GaInCu$_2$O$_4$ (P$\bar{3}$m1) by derived from HSE06, and from the study of doping limits (r2SCAN, against HSE06's band edges) → width of the Fermi-level window between the doping limits 1.56 eV
TiSnO4 (Pmn21) by derived from HSE06, and from the study of doping limits (r2SCAN, against HSE06's band edges) → width of the Fermi-level window between the doping limits 2.42 eV
Hg3BeSe4 (I-42m) by derived from HSE06, and from the study of doping limits (r2SCAN, against HSE06's band edges) → width of the Fermi-level window between the doping limits 1.26 eV
cubic perovskite SrSiO$_3$ by derived from HSE06, and from the study of doping limits (r2SCAN, against HSE06's band edges) → width of the Fermi-level window between the doping limits 3.38 eV
Au2WO4 (P-1) by derived from HSE06, and from the study of doping limits (r2SCAN+rVV10, against HSE06's band edges) → width of the Fermi-level window between the doping limits 1.71 eV
Cu2CdSnTe2S2 (Fmm2) by derived from HSE06, and from the study of doping limits (r2SCAN+rVV10, against HSE06's band edges) → width of the Fermi-level window between the doping limits 0.49 eV
Al2SiTe (I-42d) by derived from HSE06, and from the study of doping limits (r2SCAN, against HSE06's band edges) → width of the Fermi-level window between the doping limits 1.05 eV
hexagonal GaInO$_3$ by derived from HSE06, and from the study of doping limits (r2SCAN, against HSE06's band edges) → width of the Fermi-level window between the doping limits 3.68 eV
Ga$_5$As$_3$Te$_3$ (Pmm2) by derived from HSE06, and from the study of doping limits (r2SCAN, against HSE06's band edges) → width of the Fermi-level window between the doping limits 1.04 eV
Mg$_4$Te$_3$S (P$\bar{4}$3m) by derived from HSE06, and from the study of doping limits (r2SCAN+rVV10, against HSE06's band edges) → width of the Fermi-level window between the doping limits 2.84 eV
Cd$_5$Te$_4$S (R3m) by derived from HSE06, and from the study of doping limits (r2SCAN+rVV10, against HSE06's band edges) → width of the Fermi-level window between the doping limits 1.95 eV
Sn$_2$Cd$_2$Sb$_3$P (C2) by derived from HSE06, and from the study of doping limits (r2SCAN+rVV10, against HSE06's band edges) → width of the Fermi-level window between the doping limits 0.83 eV
kesterite SnZnAg$_2$Te$_4$ by derived from HSE06, and from the study of doping limits (r2SCAN+rVV10, against HSE06's band edges) → width of the Fermi-level window between the doping limits 0.63 eV
BaGa2As2 (P21/c) by derived from HSE06, and from the study of doping limits (r2SCAN+rVV10, against HSE06's band edges) → width of the Fermi-level window between the doping limits 1.96 eV
InLi$_3$O$_3$ (P$\bar{3}$1c) by derived from HSE06, and from the study of doping limits (r2SCAN, against HSE06's band edges) → width of the Fermi-level window between the doping limits 1.73 eV
zinc-blende AlAs (F-43m) by derived from HSE06, and from the study of doping limits (r2SCAN, against HSE06's band edges) → width of the Fermi-level window between the doping limits 2.99 eV
InZn$_2$CuSe$_4$ (I$\bar{4}$) by derived from HSE06, and from the study of doping limits (r2SCAN+rVV10, against HSE06's band edges) → width of the Fermi-level window between the doping limits 0.94 eV
Mg$_2$SeS (I$\bar{4}$2d) by derived from HSE06, and from the study of doping limits (r2SCAN+rVV10, against HSE06's band edges) → width of the Fermi-level window between the doping limits 4.19 eV
cubic perovskite SrGeO$_3$ by derived from HSE06, and from the study of doping limits (r2SCAN, against HSE06's band edges) → width of the Fermi-level window between the doping limits 2.83 eV
GaGeSe (R$\bar{3}$m) by derived from HSE06, and from the study of doping limits (r2SCAN+rVV10, against HSE06's band edges) → width of the Fermi-level window between the doping limits 2.05 eV
Ag$_6$BaF$_{12}$ (R$\bar{3}$m) by derived from HSE06, and from the study of doping limits (r2SCAN, against HSE06's band edges) → width of the Fermi-level window between the doping limits 0.90 eV
MgZn2Te3 (Cc) by derived from HSE06, and from the study of doping limits (r2SCAN+rVV10, against HSE06's band edges) → width of the Fermi-level window between the doping limits 2.31 eV
Ga4GeSb2Te (I-42m) by derived from HSE06, and from the study of doping limits (r2SCAN+rVV10, against HSE06's band edges) → width of the Fermi-level window between the doping limits 0.39 eV
Ga$_9$As$_8$N (P1) by derived from HSE06, and from the study of doping limits (r2SCAN, against HSE06's band edges) → width of the Fermi-level window between the doping limits 1.44 eV
zinc blende AlP (F$\bar{4}$3m) by derived from HSE06, and from the study of doping limits (r2SCAN+rVV10, against HSE06's band edges) → width of the Fermi-level window between the doping limits 3.38 eV
SnBeCu$_2$Te$_4$ (I$\bar{4}$) by derived from HSE06, and from the study of doping limits (r2SCAN+rVV10, against HSE06's band edges) → width of the Fermi-level window between the doping limits 0.61 eV
Cu3TaTe4 (P-43m) by derived from HSE06, and from the study of doping limits (r2SCAN, against HSE06's band edges) → width of the Fermi-level window between the doping limits 1.93 eV
InY$_3$O$_6$ (R$\bar{3}$) by derived from HSE06, and from the study of doping limits (r2SCAN, against HSE06's band edges) → width of the Fermi-level window between the doping limits 3.67 eV
KSbSe$_2$ (P$\bar{1}$) by derived from HSE06, and from the study of doping limits (r2SCAN+rVV10, against HSE06's band edges) → width of the Fermi-level window between the doping limits 1.20 eV
In$_2$BaTe$_4$ (Cccm) by derived from HSE06, and from the study of doping limits (r2SCAN+rVV10, against HSE06's band edges) → width of the Fermi-level window between the doping limits 1.73 eV
Ti$_3$Ca$_2$O$_8$ (C2/m) by derived from HSE06, and from the study of doping limits (r2SCAN, against HSE06's band edges) → width of the Fermi-level window between the doping limits 3.00 eV
ZnPrSbO (P4/nmm) by derived from HSE06, and from the study of doping limits (r2SCAN+rVV10, against HSE06's band edges) → width of the Fermi-level window between the doping limits 1.70 eV